Computed values

LAK predicts that a two-dimensional crystal of WSSe (two layers, turned 180°, S over Se) (remark: doubtful) has an electron affinity (EA) of 3.18 eV. r²SCAN+D3(BJ) predicts that a sheet of BiSbSe2Te has an electron affinity (EA) of 4.56 eV. PBE+D3(BJ) predicts that a two-dimensional crystal of BiSbTe3 (two layers, turned 180°, Te over a deeper Te) has an electron affinity (EA) of 4.27 eV. PBE+D3(BJ) predicts that a two-dimensional crystal of TiSe2 (titanium diselenide) (two layers, parallel, Se over Ti) (remark: doubtful) has an electron affinity (EA) of 5.77 eV. rev-vdW-DF2 gives a two-dimensional crystal of GaS (gallium(II) sulfide) (two layers, turned 180°, S over a hollow) an electron affinity (EA) of 4.08 eV. r2SCAN gives a two-dimensional crystal of WSTe (two layers, turned 180°, S over W) (remark: doubtful) an electron affinity (EA) of 3.06 eV. PBE+D3(BJ) gives a two-dimensional crystal of ZrS2 (zirconium(IV) sulfide) an electron affinity (EA) of 5.30 eV. HSE06 predicts that a two-dimensional crystal of InTe (indium monotelluride) has an electron affinity (EA) of 3.61 eV. LAK gives a two-dimensional crystal of MoS2 (molybdenum(IV) sulfide) (two layers, turned 180°, S over S) an electron affinity (EA) of 4.21 eV. r²SCAN+D4 gives a sheet of Al2SeS (two layers, parallel, Se over S) an electron affinity (EA) of 4.02 eV. LDA gives a two-dimensional crystal of Bi2Se2Te (two layers, turned 180°, Se over Te) an electron affinity (EA) of 5.11 eV. LDA predicts that a two-dimensional crystal of SnSSe (remark: doubtful) has an electron affinity (EA) of 5.34 eV. optB86b-vdW gives a two-dimensional crystal of WSeTe (two layers, parallel, Te over Se) (remark: doubtful) an electron affinity (EA) of 4.62 eV. PBE+D2 gives a sheet of In2SeS (two layers, turned 180°, Se over a hollow) (remark: doubtful) an electron affinity (EA) of 4.88 eV. optB88-vdW predicts that a two-dimensional crystal of InGaSeTe (two layers, turned 180°, Te over In) (remark: doubtful) has an electron affinity (EA) of 4.91 eV. HSE03 gives a two-dimensional crystal of Sb2SSeTe (remark: doubtful) an electron affinity (EA) of 4.87 eV. HSE03 gives a two-dimensional crystal of SnSiCS (remark: doubtful) an electron affinity (EA) of 3.41 eV. rSCAN predicts that a sheet of NiBr2 has an electron affinity (EA) of 4.86 eV. PBE predicts that a two-dimensional crystal of InGaO2 (remark: doubtful) has an electron affinity (EA) of 6.50 eV. PBE gives a two-dimensional crystal of In2TeSe (two layers, parallel, Se over a hollow) (remark: doubtful) an electron affinity (EA) of 4.23 eV. PBE+D3(BJ) gives a sheet of Sb2SeTe2 (two layers, parallel, Te over Sb) (remark: doubtful) an electron affinity (EA) of 4.90 eV. HSE06 gives a two-dimensional crystal of GaSe (gallium(II) selenide) an electron affinity (EA) of 3.42 eV. LDA predicts that a two-dimensional crystal of GaTe (gallium(II) telluride) (two layers, turned 180°, Te over a hollow) has an electron affinity (EA) of 4.28 eV. HSE06 gives a two-dimensional crystal of MoSe2 (molybdenum diselenide) (two layers, parallel, Se over Se) an electron affinity (EA) of 3.74 eV. PBE+rVV10L gives a two-dimensional crystal of InGaSSe (two layers, turned 180°, Se over In) (remark: doubtful) an electron affinity (EA) of 4.96 eV. PBE+D3(BJ) predicts that a sheet of Sb2Se2Te has an electron affinity (EA) of 4.57 eV. HSE06@PBE gives a sheet of WS2 (two layers, turned 180°, S over S) an electron affinity (EA) of 3.52 eV. PBE+D3 predicts that a sheet of InSe (two layers, turned 180°, Se over In) has an electron affinity (EA) of 4.55 eV. PBE+D3 predicts that a two-dimensional crystal of BiSbSeTe2 (remark: doubtful) has an electron affinity (EA) of 4.96 eV. HSE06@PBE predicts that a two-dimensional crystal of SiSSe (two layers, turned 180°, Se over Si) (remark: doubtful) has an electron affinity (EA) of 5.29 eV. HSEsol gives a two-dimensional crystal of InGaTe2 (remark: doubtful) an electron affinity (EA) of 3.86 eV. LDA predicts that a two-dimensional crystal of CdF2 (cadmium(II) fluoride) (two layers, parallel, F over a deeper F) has an electron affinity (EA) of 5.92 eV.